Simulation summary

KCrTe$_2$ (R$\bar{3}$m, No. 166), double counting: following, kelvin: 600; PBEsol+DMFT at 600 K; share of the density of states projected onto magnetic ions at the poorer gap edge in dynamical mean-field theory (0 if there is no gap or a wide band sets it) 17 %